Computed values

r2SCAN on HSE06 geometries run on c-Si, Se–B defect pair (Se_Si–B_Si), charge 0, spin 1/2, about Cs symmetry, nucleus: Si with 4 Si at 2.36 to 2.37 Å, 5.87 Å from the atom with the most spin, mean of 2 alike (remark: probably depends on the cell's size; the isotropic part lacks core polarization) finished: ²⁹Si isotropic hyperfine coupling constant = -15.3 MHz, axial component b of the ²⁹Si hyperfine tensor (A∥ = a + 2b) = -0.42 MHz
HSE06 run on 4H-CSi, Ti–Si defect pair (Ti_Si–Si_C), 4H polytype, charge -1, spin 1/2, on the quasi-cubic site of C and the quasi-cubic site of Si, about Cs symmetry, nucleus: Si with 4 C at 1.84 to 1.89 Å, 3.16 Å from the atom with the most spin, mean of 2 alike (remark: the isotropic part lacks core polarization) finished: ²⁹Si isotropic hyperfine coupling constant = -10.9 MHz, axial component b of the ²⁹Si hyperfine tensor (A∥ = a + 2b) = -0.73 MHz